{"compound": "diamond (C)", "system": "substitutional Mo (Mo_C), charge 0, spin 1, about Td symmetry, nucleus: C with 3 C at 1.50 Å and 1 Mo at 1.86 Å, 1.86 Å from the atom with the most spin, mean of 4 alike", "method": "DD-PBE0 on HSE06 geometries", "isotropic ¹³C hyperfine coupling a [MHz]": -13.1, "axial ¹³C hyperfine coupling b (A∥ = a + 2b) [MHz]": 0.18, "net spin on the atom (in its Voronoi cell) [electrons]": 0.034}